Simulation summary

## AgFeGe2O6 (C2/c)
r²SCAN+U results
silver 4d occupation number per atom: 9.9
occupied Ag 4d band center relative to the valence band maximum: -0.98 eV
iron 3d occupation number per atom: 5.6
occupied Fe 3d band center relative to the valence band maximum: -6.24 eV
germanium 4s occupation number per atom: 0.5
occupied Ge 4s band center relative to the valence band maximum: -8.27 eV

## BiF11La2 (Ibam)
r2SCAN meta-GGA results
bismuth 6p occupation number per atom: 0.8
occupied Bi 6p band center relative to the valence band maximum: -4.10 eV
fluorine 2p occupation number per atom: 5.5
occupied F 2p band center relative to the valence band maximum: -1.55 eV

## InSe3Si2Y6 (C2/m)
r²SCAN+rVV10 results
silicon 3p occupation number per atom: 3.2
mean energy of the filled silicon 3p states measured from the Fermi level: -1.69 eV
selenium 4p occupation number per atom: 4.6
mean energy of the filled selenium 4p states measured from the Fermi level: -4.38 eV

## CoGe2La6S14 (P3)
r2SCAN meta-GGA results
lanthanum 5d occupation number per atom: 1.7
lanthanum 4f occupation number per atom: 0.2
occupied La 4f band center relative to the valence band maximum: -1.57 eV
cobalt 3d occupation number per atom: 7.4
occupied Co 3d band center relative to the valence band maximum: -2.37 eV
germanium 4s occupation number per atom: 1.2